GGA-PBEsol gives As2 Au1 K5 (No. 194) (ε_biax = +0.8% in the (101̄0) plane) an electron band mass of 0.23 mₑ.
PBE+D3 gives Ga1 In1 Se2 (No. 160) (remark: doubtful: the gap is so narrow that the bands may be inverted) an electron band mass of 0.06 mₑ.
BLYP gives Ba1 Hf1 O9 Si3 (No. 188) (+1.6% biaxial (0001) strain at constant perpendicular cell length) an electron band mass of 0.65 mₑ.
AM05 predicts that cubic sodium thioantimonate (remark: doubtful) has an electron band mass of 0.79 mₑ.
r²SCAN predicts that SnGe3O8 (P2) (-1% uniaxial strain along [001]) has an electron band mass of 0.23 mₑ.
GGA-PBEsol predicts that Ba1 Ca1 O6 Ti2 (No. 121) (lattice parameters set to SrCaTi₂O₆ values) has an electron band mass of 1.12 mₑ.
GGA-PBE predicts that Cd3 Mg1 S4 (No. 38) has an electron band mass of 0.16 mₑ.
GGA-PBE gives Cd1 Te2 Zn1 (No. 156) (-0.8% [11̄00] uniaxial strain) an electron band mass of 0.08 mₑ.